Task: estimate the r2SCAN+D3(BJ)-ATM result for monoclinic copper germanium sulfide.
Answer: volume per atom 18.0 Å3/atom

Task: estimate the MEAM (force field) result for the (001) surface of Ti2Pd5 (C2/c) (10.6 Å film).
Answer: surface energy per unit area 2.48 J m⁻²

Q: What does HSE12s give for CoNi2Cu3 (Pm)?
A: The magnetization M is 0.68 μ_B/atom.

Q: What does HSE06 give for a TaW2Mo2(0001) slab (#166) (4.6-Å-thick slab)?
A: The E_vac − EF is 3.89 eV.

Task: estimate the PBEsol result for neutral V_{Sr} in Sr2InTaO6 (#12) (vs. pure elements, 30 atoms/cell).
Answer: formation energy E_f 9.12 eV

Task: estimate the HSE06 result for Cd_{In} (6-fold site) in barium indate (Ba2In2O5) (#25) (dopant: Cd, 25%).
Answer: theoretical energy separation between the highest filled and lowest empty states 0.000 eV

Q: What does LDA give for a PtCu2(10-10) slab (#164) (11.6-Å-thick slab)?
A: The E_vac − EF is 5.28 eV.

Task: estimate the r2SCAN result for NbSnPb (#9).
Answer: polycrystalline shear wave velocity 2.138 km s⁻¹ and Debye temperature (elastic) 248.3 K

Task: estimate the PBEsol result for MnCo5Ga4 (#123).
Answer: N(E) within ~0.2 eV of EF 0.592 states/eV per atom, spin polarization near the Fermi level 43.31 %, G_VRH 85.62 GPa, polycrystalline Young's modulus (Hill) 224.9 GPa, c11 263.0 GPa and c12 162.0 GPa

Q: What does HSE06 give for neutral V_{Si} (site 2 of 4) in SnGe11Si4 (#1) (32 atoms per supercell)?
A: The N(E) within ~0.4 eV of EF is 0.145 states/eV per atom.

Task: estimate the HSE06 result for neutral V_{Ir} (5-fold site) in ThIr2Ge2 (#129) (vs. pure elements, 40 atoms/cell) (remark: doubtful: it includes the strain energy of another functional's geometry).
Answer: formation energy E_f 2.17 eV

Q: What does r2SCAN give for Cr_{Ge} in CaB2GeO6 (#148) (1 out of 4)?
A: The substitution energy is -0.43 eV.